{"formula": "hexagonal VSiC2", "sg": "P6_3mc, #186", "xc": "PET-MAD-S 1.6 (machine-learned potential)", "remark": "without LO-TO splitting", "highest-frequency Γ mode without LO–TO splitting [cm^-1]": 798}